DFT results

crystal; system; method; remark; initial-state Zn 1s core-level binding energy shift relative to the Zn average in the defect-free film [eV]; Zn 1s binding energy shift in the initial-state approximation, relative to the same atom without the defect [eV]
amorphous InGaZnO4 (cooled at 270 K/ps); "Zn atom (bonded to 4 O; 3.47 Å from the defect) at an O vacancy (charge 0; the missing O was bonded to 2 Ga and 1 Zn; nearest metals Zn at 1.6 Å, Ga at 1.8 Å, Ga at 1.8 Å, Zn at 3.2 Å and In at 3.4 Å)"; DFT-r2SCAN; "not checked against measurements; a learned potential made the glass; with the core hole its sign may differ"; -0.04; 0.08